Calculated properties

Within HSE06, substitutional indium (In_Hf) near the interface in an amorphous HfO₂-on-InGaZn₄O₇ stack, both layers amorphous (interface 2, depth 0.6 Å into a-HfO₂, 7 oxygen neighbors) (remark: one site in one model; shallow levels aren't counted) is found to have a stable charge state at the VBM of amorphous InGaZn₄O₇ of 1 e and a stable charge q with the Fermi energy at the amorphous InGaZn₄O₇ conduction-band edge of -1 e.

a slab model of the orthorhombic Pca21 HfO₂ (111) surface (free-standing, 6 cation layers) (polar axis c, 1 OH⁻ on the positive face and 1 H⁺ on the negative face, with 2 Al for Hf and 1 O vacancy per 45 Å² cell, dopants in the outermost cation layer at the negative face) was studied in r2SCAN+rVV10 (remark: this method missed its lab check; includes a lasting rearrangement of the host; the doped film is only metastable with the dopants in the middle), where its energy of segregation from the centre of the film (negative if exothermic) equals -0.808 eV per Al.

Within rev-vdW-DF2, the band of the O-H stretch of hydrogen-bonded OH bonded to Si (the lower in wavenumber of 2 such; one mode per cell) at the reacting site after the step Ge-O-H* + Hf(NMe2)4 → Ge-O-Hf(NMe2)3* + HNMe2 (earlier: GeCl4 binds at O-H and loses Cl as HCl, then H2O replaces the grafted group's Cl with OH, releasing HCl (three times)) on OH-terminated α-cristobalite SiO₂(101) with 4.9 single Si-OH groups per nm² (slab model with a cell area of 1.6 nm²) (remark: the product may have lower forms) is found to have an average bond length for the stretching mode of 1.007 angstrom.

one Na atom adsorbed on 4% biaxially tensile-strained free-standing pristine graphene was studied in RPBE on r2SCAN+rVV10 geometries (remark: the same calculation in r2SCAN+rVV10 missed its lab check), where its E_ads at the most favorable site, referenced to the isolated atom, positive for binding equals 0.83 eV and its ETS (through-sheet penetration, free atom = 0) equals 11.32 eV.

F on O's site next to Y on La's site in hexagonal La2O3 in P-3m1 (charge +1, on the O site with 6 La at 2.73 Å, atom: F with 5 La at 2.76 to 2.85 Å, 1 Y at 2.86 Å and 6 O at 3.01 to 3.12 Å, part of the defect) was studied in HSE06 ΔSCF on r2SCAN geometries (remark: such values missed their lab check, which had only other elements), where its F 1s binding energy minus that of fluorine substituting for oxygen in charge state +1 equals -0.14 eV.

Within LAK on r2SCAN geometries, an O atom (bonded to 2 In, 1 Ga and 1 Zn; to 1 In, 1 Ga and 1 Zn without the defect; 2.43 Å from the defect) at an O vacancy holding one H (charge -1; as H on metal; the missing O was bonded to 3 Ga; nearest metals Ga at 1.7 Å, Ga at 2.0 Å, Ga at 2.2 Å, Ga at 3.0 Å and Zn at 3.3 Å) in amorphous InGaZnO4 (cooled at 3 K/ps) (remark: such values missed their lab check; a learned potential made the glass; metals trap two of the electrons, and in HSE06 such forms are almost never as stable as charge +1) is found to have a nuclear quadrupole coupling constant C_Q of ¹⁷O of 2.52 MHz.

An O atom (bonded to 1 In and 3 Ga; 2.90 Å from the defect) at an O vacancy with one H 2.9 Å away (charge -1; as H on metal; the missing O was bonded to 1 In and 2 Ga; the metals nearest to the vacant site are Ga at 1.4 Å, Ga at 1.6 Å, In at 2.2 Å, Ga at 2.8 Å and Ga at 3.5 Å) in non-crystalline In–Ga–Zn oxide with [In]:[Ga]:[Zn] = 2:3:1 was studied in r²SCAN (remark: such values missed their lab check; a learned potential made the glass; metals trap two of the electrons, and in HSE06 such forms are almost never as stable as charge +1), where its nuclear quadrupole coupling constant C_Q of ¹⁷O equals 3.36 MHz and its quadrupole asymmetry parameter η equals 0.78.

Within r2SCAN+rVV10, the reaction Nb-O + HF → Nb-F + H-O of one molecule with one Nb-O bond in Nb₂O₅ in non-crystalline form (a single typical 2 Å bond between the attacked Nb (bound to 6 O) and the leaving O (bound to 2 Nb, bond angle 163°)) (remark: this method missed its lab check on reaction energies; a learned potential made the glass; other bonds change too; the search is unsure in glasses with a metal; the attacked bond doesn't fully break) is found to have an energy change on reaction, starting from the free gas and the gas-free glass (negative when favoured) of -0.88 eV.